First-principles data

## w-aluminum nitride, Ti–Zn defect pair (Ti_Al–Zn_Al), charge -1, spin 1/2, about Cs symmetry, nucleus: Al with 4 N at 1.86 to 1.89 Å, 3.01 Å from the atom with the most spin, mean of 2 alike
DFT-HSE06 results
quadrupole coupling eQVzz/h of ²⁷Al: -3.33 MHz
field-gradient asymmetry η: 0.70
net spin on the atom (in its Voronoi cell): 0.004 electrons
net s spin on the atom (in its PAW sphere): 0.001 electrons
net p spin on the atom (in its PAW sphere): 0.001 electrons
net d spin on the atom (in its PAW sphere): 0.001 electrons

## α-alumina, N–Si defect pair (N_O–Si_Al), charge -1, spin 1/2, about C1 symmetry, nucleus: Al with 6 O at 1.84 to 1.97 Å, 3.34 Å from the atom with the most spin
DFT-HSE06 results
remark: this charge is never the stable one
quadrupole coupling eQVzz/h of ²⁷Al: 2.30 MHz
field-gradient asymmetry η: 0.49
net spin on the atom (in its Voronoi cell): 0.006 electrons
net s spin on the atom (in its PAW sphere): 0.002 electrons
net p spin on the atom (in its PAW sphere): 0.002 electrons
net d spin on the atom (in its PAW sphere): 0.001 electrons